DFT results

With optB88-vdW, we obtain for CaY5Ru4 [P4/mmm] (remark: doubtful: it includes the strain energy of another functional's geometry) an enthalpy of formation of -0.34 eV atom⁻¹.
Calculations on trigonal Pb₂Ti₆O [P3̄m1, #164] with LDA (remark: doubtful: it includes the strain energy of another functional's geometry) yield an enthalpy of formation of -0.86 eV atom⁻¹.
With LDA, we obtain for a nanosheet of rhombohedral ordered Hf₀.₇₅Ti₀.₂₅S₂ [R3̄m, #166] (1 layer) (remark: doubtful: it includes the strain energy of another functional's geometry) an enthalpy of formation of -1.58 eV atom⁻¹.
Calculations on cubic W₃Fe [Fm3̄m, #225] with PET-OMat-S (machine-learned potential) yield an enthalpy of formation of 0.22 eV atom⁻¹.
Calculations on triclinic Nb₂Mg₃CaN₆ [P1, #1] with r²SCAN yield an enthalpy of formation of -1.30 eV atom⁻¹.
With r²SCAN+D3(BJ), we obtain for tetragonal Zn₂AgY₃ [P4/mmm, #123] an enthalpy of formation of -0.38 eV atom⁻¹.
With PET-MAD-S 1.6 (machine-learned potential), we obtain for trigonal BiInAuAgSn [P3m1, #156] an enthalpy of formation of 0.10 eV atom⁻¹.
Calculations on ZnSe [R3m] with r²SCAN yield an enthalpy of formation of -0.84 eV atom⁻¹. Experiment gives ZnSe (F-43m) a formation enthalpy of -164.54 kJ/mol (298 K).
Calculations on tetragonal InY₄Se₂S [I4/mmm, #139] with PET-MAD-S 1.6 (machine-learned potential) yield an enthalpy of formation of -1.71 eV atom⁻¹.
With LDA, we obtain for trigonal Al₂CuNi₃Hf₂ [P3m1, #156] (remark: doubtful: it includes the strain energy of another functional's geometry) an enthalpy of formation of -0.60 eV atom⁻¹.
With r²SCAN+rVV10, we obtain for CrCuAl [P4/nmm] an enthalpy of formation of -0.10 eV atom⁻¹.
Calculations on monoclinic Hf₃Co₂Si₄ [C2/m, #12] with r²SCAN yield an enthalpy of formation of -0.73 eV atom⁻¹.
Calculations on monoclinic Al₂Hg₂AuAg₃Sc₈ [Cm, #8] with GGA-PBEsol yield an enthalpy of formation of -0.47 eV atom⁻¹.
Calculations on rhombohedral HfMgN₂ [R3̄m, #166] with MACE-MPA-0+D3(BJ) (machine-learned potential) yield an enthalpy of formation of -1.66 eV atom⁻¹.
With LDA, we obtain for W2Pt6CuAg3 [I4mm] (remark: doubtful: it includes the strain energy of another functional's geometry) an enthalpy of formation of -0.12 eV atom⁻¹.
With GGA-PBEsol, we obtain for orthorhombic Nb₃C [Pmmn, #59] an enthalpy of formation of -0.35 eV atom⁻¹.
With BEEF-vdW, we obtain for rhombohedral V₃NbTe₈ [R3̄m, #166] (remark: doubtful: it includes the strain energy of another functional's geometry) an enthalpy of formation of -0.30 eV atom⁻¹.
With GGA-PBEsol, we obtain for tetragonal Zn₃Pt₂Rh [P4/mmm, #123] an enthalpy of formation of -0.51 eV atom⁻¹.
With RPA@r²SCAN, we obtain for VNi3 [P63/mmc] an enthalpy of formation of -0.20 eV atom⁻¹.
With GGA-PBEsol, we obtain for tetragonal Cu₅NiPt₂ [P4̄m2, #115] an enthalpy of formation of -0.10 eV atom⁻¹.
Calculations on PtNiCu3 [Imm2] with MACE-MPA-0 (machine-learned potential) yield an enthalpy of formation of -0.05 eV atom⁻¹.
With GGA-PBEsol, we obtain for hexagonal Ru₃Hf₃Ge₂Si [P6̄2m, #189] an enthalpy of formation of -0.89 eV atom⁻¹.
Calculations on AuAl [Pnma] with HSE (remark: doubtful: it includes the strain energy of another functional's geometry) yield an enthalpy of formation of -0.41 eV atom⁻¹. Experimentally, AuAl (phase not stated) has a formation enthalpy of -18.5 kcal/mol (298 K).
With PET-OMAD-S (machine-learned potential), we obtain for orthorhombic Rh₃Mg₂Si [Cmmm, #65] an enthalpy of formation of -0.73 eV atom⁻¹.